## monoclinic HfO2 in P21/c, Rh on Hf's site, charge -2, spin 1/2, about C1 symmetry, nucleus: O with 3 Hf at 2.07 to 2.12 Å, 2.81 Å from the atom with the most spin
PBEsol on HSE06 geometries results
isotropic hyperfine interaction with the oxygen-17 nucleus: -4.22 MHz
¹⁷O dipolar hyperfine coupling T (A∥ = a_iso + 2T): -1.19 MHz
CQ(¹⁷O): 1.98 MHz
Voronoi spin population of the atom: 0.007 electrons

## sapphire (aluminum(III) oxide), Cl_{O}–F_{O} pair, charge +1, spin 1/2, about C1 symmetry, nucleus: O with 4 Al at 1.83 to 2.04 Å, 2.04 Å from the atom with the most spin
DD-PBE0 on HSE06 geometries results
remark: this charge is never the stable one
isotropic hyperfine interaction with the oxygen-17 nucleus: -131 MHz
¹⁷O dipolar hyperfine coupling T (A∥ = a_iso + 2T): -10.9 MHz
CQ(¹⁷O): 3.10 MHz
Voronoi spin population of the atom: 0.087 electrons

## monoclinic zirconium(IV) oxide in P2_1/c, Nb_{Zr}–Y_{Zr} pair, charge -1, spin 1/2, about C1 symmetry, nucleus: O with 1 Nb at 2.01 Å, 1 Zr at 2.02 Å and 1 Y at 2.19 Å, 2.01 Å from the atom with the most spin
DD-PBE0 on HSE06 geometries results
isotropic hyperfine interaction with the oxygen-17 nucleus: 2.33 MHz
¹⁷O dipolar hyperfine coupling T (A∥ = a_iso + 2T): -1.99 MHz
CQ(¹⁷O): 1.62 MHz
Voronoi spin population of the atom: 0.011 electrons